First-principles data

Within rev-vdW-DF2, an adlayer of dmbd on Ru(0001) (1.59 nm² cell, dmbd: 2,3-dimethylbutadiene) is found to have a Φ at 2.5 adsorbates per nm² of 3.55 eV and an average net Bader charge on each adsorbate at 2.5 nm^-2 of -0.63 e.